Simulation summary

Within r²SCAN, monoclinic ZnCdVN3 in Cm (same cell size and shape as ZnCdTaN3) is found to have a mean nearest-neighbor separation of 1.944 Å and a V-site bond length averaged over the 4 nearest neighbours of 1.856 Å.
Pb4SrTe5 in R-3m (+1.6% biaxial strain in the (0001) plane, other dimensions held) was studied in r²SCAN, where its mean nearest-neighbor separation equals 3.318 Å, its smallest first-neighbour distance of strontium equals 3.371 Å and its largest Sr–ligand distance in the first coordination shell equals 3.371 Å.
hexagonal TiNiGe in P-6m2 (same cell size and shape as TiIrGe) was studied in r²SCAN, where its mean nearest-neighbor separation equals 2.585 Å and its Ni-site bond length averaged over the 3 nearest neighbours equals 2.456 Å.
Within r²SCAN, trigonal Ta2VWN4 in P3m1 ((0001) biaxial strain, ε∥ = -3.6%, ε⊥ = 0) is found to have a mean nearest-neighbor separation of 2.114 Å, a smallest first-neighbour distance of nitrogen of 2.032 Å and a largest N–ligand distance in the first coordination shell of 2.200 Å.
cubic Cs2PtBr6 in Fm-3m (same cell size and shape as Cs2NpBr6) was studied in GGA-PBEsol, where its mean nearest-neighbor separation equals 2.792 Å and its Pt-site bond length averaged over the 6 nearest neighbours equals 2.478 Å.
rhombohedral Sb4MnSe8 in R-3m ((0001) biaxial strain, ε∥ = +2.4%, ε⊥ = 0) was studied in GGA-PBEsol, where its mean nearest-neighbor separation equals 2.723 Å, its smallest first-neighbour distance of antimony equals 2.823 Å and its largest Sb–ligand distance in the first coordination shell equals 2.919 Å.
trigonal Fe5Si in P-3m1 ((0001) biaxial strain, ε∥ = +1%, ε⊥ = 0) was studied in GGA-PBEsol, where its mean nearest-neighbor separation equals 2.404 Å, its smallest first-neighbour distance of iron equals 2.404 Å and its largest Fe–ligand distance in the first coordination shell equals 2.428 Å.
Within r2SCAN+rVV10, rhombohedral MnS2 in R-3m (same cell size and shape as TiS2) is found to have a mean nearest-neighbor separation of 2.353 Å and a Mn-site bond length averaged over the 6 nearest neighbours of 2.353 Å.